Computed values

- InGaAsSb in P2221, neutral O interstitial, 32-atom cell, from the pure elements: HSE06 (remark: doubtful: it includes the strain energy of another functional's geometry) formation energy E_f -1.3 eV
- Ti2Si in P63/mmc, (10-10) surface, 15.2 Å film: PBEsol specific surface energy 2.6 J/m^2
- Mo₇CrN₈ in P3m1, trigonal, W_Mo (site 3 of 3), 1 in every 14 substituted: r2SCAN unit-cell parameter a 5.706 angstrom, cell parameter along the c axis 5.579 angstrom, mean distance between the dopant and its 6 nearest neighbours 2.147 angstrom, volume change per atom 0.059 %
- TiCu8 in I4/mmm: PBEsol enthalpy of formation 0.0 eV/atom
- La₅Ag₄ in C2/m, monoclinic: PET-OMat-S (machine-learned potential) enthalpy of formation -0.2 eV/atom
- SrCa2Au in P4mm, (110) surface, 5.3 Å film: HSE12s+SOC theoretical bandgap 0.0 eV
- BaMgS₂ in Pnma, orthorhombic, (001) surface plane, 13.8 Å thick layer: HISS (remark: doubtful: the cell's symmetry or starting geometry may have kept it from a lower structure) theoretical bandgap 3.6 eV
- Ta₂O₅ in Cmmm, orthorhombic, Sn_Ta, 25% Sn doping: r2SCAN M_tot per cell 1 μB, largest on-site spin moment 0.156 μB
- BaSrBi₄O₁₂ in C2/m, monoclinic: PBEsol enthalpy of formation -1.5 eV/atom
- CrB-type MnB, (001) surface plane, 13.2 Å thick layer: r2SCAN+rVV10 specific surface energy 3.2 J/m^2
- GeO₂ in C2/m, monoclinic, (001) surface plane, 19.6 Å thick layer: HISS electron affinity (EA) 4.8 eV
- WVO4 in I41md, N substituting for O (next to 2 V and 1 W), 4.17% N: r2SCAN+D3(BJ)-ATM DOS near EF (about ±0.4 eV) 0.345 states/eV per atom
- Ge₂Si₃C₅ in Imm2, orthorhombic, neutral C_Ge (next to 2 C), cell size N_atoms = 50: SCAN+rVV10 DOS near EF (about ±0.4 eV) 0.069 states/eV per atom
- BaPtGe in P2₁3, cubic, K_Ba, 25% K doping: SCAN DOS near EF (about ±0.4 eV) 0.404 states/eV per atom
- BaPd₂Cu₃ in P6/mmm, hexagonal, Au_Pd, 1 in every 12 substituted: PBEsol DOS near EF (about ±0.4 eV) 0.300 states/eV per atom
- Ti₂AlO₅ in Cmcm, orthorhombic, (001) surface plane, 9.7 Å thick layer: r2SCAN electron work function 3.1 eV